Computed values

silanol-terminated SiO2 (α-cristobalite, (101) face) with 4.9 single ≡Si–OH sites per nm², O atom (in a molecule with no bond to the surface; bonded to H and O; accepting an H bond from O) of intact adsorbed H2O2, surface coverage 0.61 nm⁻²
functional: r2SCAN ΔSCF on r2SCAN+rVV10 geometries
remark: not checked against measurements; less sure, as electrons probably drifted into a level that the hole pulls down
O 1s binding energy shift relative to the O atom bonded to H and O in gas-phase H2O2: 0.00 eV
final-state (screening) part of the O 1s shift (relative to O bonded to H and O in gaseous H2O2): -1.32 eV

titanium nitride (TiN) in No. 225, unsupported 1.1-nm-thick nanosheet with (111) faces, made, 9 atomic layers, symmetric Ti termination
functional: RPBE on rescaled r2SCAN geometries
remark: not checked against measurements
energy per atom relative to the bulk crystal at 0 K (excess atoms referenced to Ti metal): 0.175 eV/atom
surface energy per nominal area at 0 K (excess atoms referenced to Ti metal): 1.60 J m-2

pristine Ru(0001), trichloro(cyclopentadienyl)hafnium adsorbed on a full inhibitor layer of (dimethylamino)trimethylsilane (bound by SiMe3(NMe2) → SiC5H14N* + ½ H2; 1.9 per nm²), lateral cell area: 1.57 nm²
functional: rev-vdW-DF2//r2SCAN+rVV10
remark: not checked against measurements; it binds more strongly between the inhibitors
adsorption energy for molecular (undissociated) adsorption, negative if favorable: -0.45 eV

m-hafnia, phosphorus on the oxygen site (PO), at the O site with 4 Hf neighbors (average distance 2.20 Å), spin moment 1 μB in the +4 charge state and 0 μB in the +3 charge state
functional: r2SCAN meta-GGA
remark: it has rearranged away from the named sites; one charge is never the lowest (negative U); such barriers missed their lab check, and real ones can be far lower
ΔEb for electron capture, q = +4 (classical, from potential energy curves along the configuration coordinate): 2.13 eV
Marcus-theory energy barrier to electron capture, initial charge +4: 2.02 eV

amorphous TiO2 with 4.1 OH per nm², reaction O-H* + Hf(NMe2)4 → O-Hf(NMe2)3* + HNMe2 (Hf(NMe2)4 = tetrakis(dimethylamido)hafnium) at a full inhibitor layer of acetylacetone (enol) (bound by Hacac + OH* → C5H7O2* + H2O; 2.0 per nm²), less one molecule per cell,, 1.46 nm² cell, gas at 10 Pa
functional: transition-state theory on optB88-vdW//r2SCAN+rVV10
remark: not checked against measurements; one patch of a glass that a learned potential made; with estimated vibrations
Arrhenius activation energy at 250 °C, relative to the adsorbed state: 0.55 eV
log10 of the forward rate constant from the adsorbed state (s⁻¹) at 250 °C: 7.8
log10 of the reverse rate constant in s⁻¹ at 250 °C: 2.2
log10 of the reactive sticking probability at 250 °C: 0.0

one F atom replacing one O atom in a-In2O3, O site initially coordinated by four In (2.12, 2.12, 2.18, 2.25 Å), Fermi level at the CBM, chemical potentials from ½F2 and ½O2
functional: HISS
remark: a learned potential made the glass; not checked against measurements; one site in one model; the ion has left its site, so it's more like an interstitial near a neutral vacancy
defect formation energy E^f[X^q] for q = -1: 1.72 eV

amorphous phase of In-Ga-Zn-O with 1:3:2 cation stoichiometry, O atom (bonded to 1 In and 2 Ga; 2.80 Å from the defect) at an O vacancy (charge +2; the missing O was bonded to 1 In, 1 Ga and 1 Zn; nearest metals Zn at 2.4 Å, In at 2.9 Å, Ga at 3.2 Å, Ga at 3.3 Å and Ga at 3.4 Å)
functional: LAK on r2SCAN geometries
remark: such values missed their lab check; a learned potential made the glass
¹⁷O quadrupolar coupling constant C_Q: 5.18 MHz

IGZO (InGaZnO4) in No. 10, nitrogen on the oxygen site (NO), Ga and Zn arranged in rows, -1 charge state, oxygen site bonded to 2 Ga at 1.90 Å and 2 Zn at 1.99–2.34 Å
functional: r2SCAN meta-GGA
remark: such values missed their lab check
initial-state shift in O 1s core-electron binding energy (ΔCEBE) from its perfect-crystal value, for a single atom 3.4 Å from the defect center: -0.34 eV

interstitial H in non-crystalline In-Zn oxide of metal ratio In:Zn = 1:5, q = -1, hydroxyl site: O coordinated by Zn (1.98 Å), Zn (2.06 Å), In (2.27 Å), next O 2.23 Å away from H
functional: r2SCAN meta-GGA
remark: a learned potential made the glass; this method's wavenumbers just missed their lab check
calculated harmonic O-H stretch frequency: 3604 cm-1
O–H bond distance: 0.972 Å
QTAIM charge of H: 0.56 e

aluminum (Al) in No. 225, (111) cleavage through a layer of substitutional Bi on Al sites, Bi at the cleaved surface after relaxation, Bi areal density 3.63 nm⁻², i.e. 1 per 4 in-plane primitive cells, uncharged cell, interlayer spacing 2.30 Å at the cut
functional: r2SCAN meta-GGA
QTAIM atomic charge q(Bi): -0.47 e
minimum Bi-Al distance: 3.079 Å
z(Bi) − z(topmost host atom): 1.24 Å

reaction MoH((CH3)3CN)2Cl* + H* → Mo((CH3)3CN)2Cl* + H2* on Mo(110)
functional: r2SCAN+rVV10//rev-vdW-DF2
remark: this method puts whole depositions too far uphill; a ligand is bound by another atom than usual
energy of reaction with all species adsorbed separately: 1.56 eV

gas-phase reaction Ru(dmpd)2 + Si(OH)4 → Ru(OSi(OH)3)(dmpd) + Hdmpd, second reactant: a molecular model of a silanol, in a model with no Si-H; surface modeled: silica; Hdmpd: 2,4-dimethyl-1,3-pentadiene, dmpd: 2,4-dimethylpentadienyl
functional: transition-state theory with Eckart tunneling on PBE0-D3(BJ)//ωB97X-D3(BJ)
remark: not checked against measurements; part of the path wasn't followed, so the barrier may be higher
log₁₀ of the rate coefficient in cm³ molecule⁻¹ s⁻¹ at 100 °C in the high-pressure limit: -23.6
log₁₀ of the rate coefficient in cm³ molecule⁻¹ s⁻¹ at 200 °C in the high-pressure limit: -21.2
log₁₀ of the rate coefficient in cm³ molecule⁻¹ s⁻¹ at 300 °C in the high-pressure limit: -20.2
log₁₀ of the rate coefficient in cm³ molecule⁻¹ s⁻¹ at 400 °C in the high-pressure limit: -19.5

w-ZnO with 12.5% La and 6.25% compensating vacancies on the cation sublattice, zero stress, one Zn39La6O48 special quasirandom structure (SQS), single-domain
functional: DFT (PBEsol)
remark: the same calculation in r2SCAN+rVV10 missed its lab check
d33,f piezo coefficient of a clamped thin film (c-axis direction): 8.06 pm/V

c-boron arsenide, fluorine on the arsenic site (FAs), charge state -1, 1 unpaired electron, off-center F, free-carrier scattering neglected
functional: PBEsol (partly with r2SCAN force constants) + T-matrix and Boltzmann transport
remark: the same calculation in r2SCAN missed its lab check on dopants that give free carriers; leaves out scattering by the defect's spin or reorientation
κph (T = 300 K, n_def = 1 × 10¹⁷ cm⁻³): 1220 W/(m K)
κph (T = 300 K, n_def = 1 × 10¹⁸ cm⁻³): 963 W/(m K)
lattice thermal conductivity (LTC) with 1 × 10^19 defects/cm^3 at T = 300 K: 364 W/(m K)
lattice heat conductivity for 1 × 10²⁰ defects per cubic centimetre at 300 K: 94.0 W/(m K)

dissociation of adsorbed SiN into adsorbed N and adsorbed Si on the Si-terminated TaSi2(10-12) surface
functional: harmonic transition-state theory on r2SCAN+rVV10//rev-vdW-DF2
remark: the same calculation in rev-vdW-DF2 missed its lab check on barriers; the surface itself rearranges
log10 of the reverse rate constant in s⁻¹ at 300 °C, per site at unit coverages: 5.7

shorted FeCAP made of (001)-oriented Pca21 Hf0.5Zr0.5O2 and Mo(110) electrodes, 8 cation planes thick, ordered alloy, bcc Mo strained to fit the film, abrupt single-domain model, polarization counted from cubic fluorite, with 1/2 O added for each outermost cation at its top interface, polarized away from the top interface, at the interface that the polarization points away from
functional: r2SCAN+rVV10
remark: not checked against measurements
density of atomic contacts across the interface between film-side Hf and electrode-side Mo: 10.1 per nm²
shortest distance from a film hafnium atom to an electrode molybdenum atom: 3.19 Å
average contact length d_avg from hafnium in the film to molybdenum in the electrode: 3.45 Å